GGA-PBEsol run on Al4PAs3 [P-4m2], silicon at the phosphorus position, substituted fraction x = 1/4 (remark: doubtful) finished: net spin magnetisation per cell = 0.174 μB, largest on-site spin moment = 0.038 μB
r2SCAN meta-GGA run on CoSnF6 [R-3], (10-10) surface, 7.6 Å film finished: largest on-site spin moment = 2.690 μB
r2SCAN meta-GGA run on BaTeS3 [Pnma], (001) slab, d_slab = 11.0 Å finished: calculated minimum vertical band gap = 2.397 eV
vdW-DF3-opt1 run on La2IrPd intermetallic [P4/mmm] finished: D(E) averaged from about 0.4 eV below to about 0.4 eV above EF = 0.608 states/eV per atom
r2SCAN+SOC run on ScRh6Ga5 intermetallic [Cmmm], (010) slab, d_slab = 19.2 Å finished: vacuum work function = 4.95 eV
MACE-MPA-0 (machine-learned potential) run on kesterite Cu2ZnGeTe4, tin at the zinc position, substituted fraction x = 1/4 finished: energy of substitution = 0.89 eV
r2SCAN meta-GGA run on In5NP2As2 [Cm] finished: unit cell dimension a = 13.58 Å, lattice parameter b = 4.109 Å, c-axis lattice parameter = 10.07 Å
r2SCAN+D3(BJ) run on Hf3VS8 [P2/m], neutral S vacancy (site 3 of 4), 24-atom cell finished: average outward displacement of the defect's nearest neighbors = 0.049 Å, maximum change in position of a host atom = 0.054 Å
HSE06 hybrid DFT run on NaCdSb (sodium cadmium antimonide) [P4/nmm], neutral antisite cadmium on the antimony sublattice, cell size N_atoms = 24 finished: calculated occupied-unoccupied gap = 0.000 eV
r2SCAN meta-GGA run on CaCuPtGe2 (calcium copper platinum germanide) [I-4m2], (100) slab, d_slab = 6.3 Å finished: vacuum work function = 3.97 eV
r2SCAN meta-GGA run on CaZnAl intermetallic [Imm2] finished: unit cell dimension a = 4.531 Å, lattice parameter b = 7.290 Å, c-axis lattice parameter = 7.842 Å, ρ = 3.397 g cm⁻³, nearest-neighbor distance averaged over all atoms = 2.798 Å, closest atom–atom distance = 2.628 Å
DFT-LDA run on MgAgBi, (110) film, about 12 Å thick, with Hg for the outermost Ag finished: vacuum work function = 4.44 eV
GGA-PBEsol run on Co3Al4 intermetallic [R-3m], (10-11) slab, d_slab = 3.4 Å finished: D(E) averaged from about 0.2 eV below to about 0.2 eV above EF = 0.883 states/eV per atom, spin polarisation of the electronic states near the Fermi level = -38.01 %, largest on-site spin moment = 0.777 μB
rev-vdW-DF2 run on TaSi2 [P3212] finished: D(E) averaged from about 0.4 eV below to about 0.4 eV above EF = 0.296 states/eV per atom
TASK run on ThGe (thorium germanide) [Fm-3m] finished: D(E) averaged from about 0.4 eV below to about 0.4 eV above EF = 0.237 states/eV per atom
MACE-MPA-0 (machine-learned potential) run on K4Ag2Au2SeS3 [Imm2] finished: G_VRH = 15.28 GPa, Young's modulus (Voigt–Reuss–Hill average) = 39.77 GPa, maximum zone-centre vibrational frequency of the computational cell = 250.9 1/cm, enthalpy of mixing ΔH_mix from the P-6m2 end members K2AgAuS2 and K2AgAuSe2 = -1.828 meV/atom, Hill-averaged Poisson ratio = 0.301, longitudinal wave velocity of the polycrystalline aggregate = 3.329 km s⁻¹
BEEF-vdW run on Nb3WC4 (niobium tungsten carbide) [Fmm2] finished: D(E) averaged from about 0.4 eV below to about 0.4 eV above EF = 0.617 states/eV per atom
HISS run on La2Au3ZnGa4 intermetallic [P-4m2], aluminum at the gallium position (site 1 of 3), substituted fraction x = 1/16 finished: D(E) averaged from about 0.4 eV below to about 0.4 eV above EF = 0.340 states/eV per atom
mTASK run on Al3P2Sb [Imm2], (100) slab, d_slab = 12.1 Å finished: CBM depth below vacuum = 3.75 eV
r2SCAN meta-GGA run on Ti3AgS6 (titanium silver sulfide) [R-3], (11-20) slab, d_slab = 5.8 Å finished: nearest-neighbor distance averaged over all atoms = 2.344 Å, slab thickness d between the centres of the outermost atoms = 5.553 Å, closest atom–atom distance = 2.284 Å
HSE06 hybrid DFT run on Sr2UCoO6 (strontium uranium cobalt oxide) [Fm-3m] (remark: doubtful) finished: D(E) averaged from about 0.4 eV below to about 0.4 eV above EF = 0.348 states/eV per atom, spin polarisation of the electronic states near the Fermi level = -100 %
HSE06 hybrid DFT run on CaNiAgGe [P4/nmm], Ga substituting for Ge, 1 in 8 finished: D(E) averaged from about 0.4 eV below to about 0.4 eV above EF = 0.436 states/eV per atom
HSE03+SOC run on ScTaCo2Bi2 intermetallic [Pmn2_1], (100) slab, d_slab = 8.6 Å finished: ionization potential (IP) = 4.23 eV
SOGGA run on TaWS3Se [Pm], chlorine at the sulfur position (site 6 of 6), substituted fraction x = 1/12 (remark: doubtful: the cells may differ in a second way, such as a distortion that only some of them made, so their differences needn't come from the stated change) finished: D(E) averaged from about 0.4 eV below to about 0.4 eV above EF = 0.365 states/eV per atom
OFR2 run on IrPdSi2 [P21/m], (110) surface, 8.8 Å film finished: vacuum work function = 4.67 eV
MACE-MPA-0 (machine-learned potential) run on K4Ca4AsP3 [I4mm] finished: B0 = 24 GPa
GGA-PBEsol run on Sc2ZnAl3 [R-3m] finished: D(E) averaged from about 0.4 eV below to about 0.4 eV above EF = 0.681 states/eV per atom
B3PW91 run on Al4GaB7P12 [P3m1], dopants far apart (remark: doubtful: it includes the strain energy of another functional's geometry) finished: E_int of the pair (< 0 for attraction) = -0.646 eV
HSE12 run on Mg2SeI2 [R-3m], ultrathin sheet, 3-layer stack finished: ionization potential (IP) = 6.94 eV
MS1 run on Cd2HgSSe2 [Cmc2_1], (100) slab, d_slab = 12.8 Å finished: calculated band gap = 1.28 eV
HSE03 run on La3Au4Sn2 intermetallic [C2/m] finished: calculated band gap = 0.00 eV
HSE06+D3(BJ) run on WMo2S6 [Cm], sheet, 1 layer finished: ionization potential (IP) = 6.29 eV